Calculated properties

When iridium replacing gallium in IGZO (space group P2/m) (Ga and Zn ordered in rows, charge +3, spin 1/2, about Cs symmetry, nucleus: Zn with 4 O at 1.92 to 2.22 Å, 3.46 Å from the atom with the most spin, mean of 2 alike) is calculated with HSE (remark: the isotropic part lacks core polarization), the ⁶⁷Zn A-tensor principal value closest to zero is -0.97 MHz, the principal component of A(⁶⁷Zn) with the second-largest absolute value is -1.22 MHz and the largest-magnitude principal value of the ⁶⁷Zn hyperfine tensor is -1.33 MHz.

When a defect pair of copper replacing zinc and fluorine replacing oxygen in B4 zinc(II) oxide (charge +1, spin 1/2, about Cs symmetry, nucleus: Zn with 4 O at 1.96 to 1.97 Å, 3.32 Å from the atom with the most spin, mean of 2 alike) is calculated with HSE (remark: the isotropic part lacks core polarization), the ⁶⁷Zn A-tensor principal value closest to zero is -0.81 MHz, the principal component of A(⁶⁷Zn) with the second-largest absolute value is -1.43 MHz and the largest-magnitude principal value of the ⁶⁷Zn hyperfine tensor is -1.63 MHz.